Calculated properties

We ran DFT-r2SCAN on the (105) surface of Zr3GeO8 (I-42m) and found that its surface energy σ is 1.57 J m⁻².